| compound | method | remark | result |
|---|---|---|---|
| surface reaction RuOF4_ads → RuOF3_ads + F_ads on single-crystal Ru(0001) | rev-vdW-DF2 | - | Ru-F distance in the transition state (breaking bond) 2.35 Å; magnitude of the transition state's imaginary frequency (rigid slab) 92 cm-1; net Bader charge on the adsorbate in the transition state -1.64 e; zero-point correction to the forward barrier -0.02 eV |
| surface step RuF5* + AlCl2* → RuF4* + AlCl2F* on the aluminum-terminated (100) face of RuAl | rev-vdW-DF2 | - | Ru-F distance in the transition state (breaking bond) 2.72 Å; F-Al distance in the transition state (forming bond) 3.85 Å; magnitude of the transition state's imaginary frequency (rigid slab) 195 cm-1; net Bader charge on the adsorbate in the transition state -2.97 e; zero-point correction to the forward barrier -0.03 eV |
| the reaction RuF4* → RuF3* + F* on Ru/Si-terminated CsCl-type RuSi(110) | rev-vdW-DF2 | the barrier may be too low, as DFT didn't follow the whole path; the barrier may be far too high, as the path may not begin at the reactant's lowest pose | Ru-F distance in the transition state (breaking bond) 2.73 Å; magnitude of the transition state's imaginary frequency (rigid slab) 58 cm-1; net Bader charge on the adsorbate in the transition state -2.08 e; zero-point correction to the forward barrier -0.02 eV |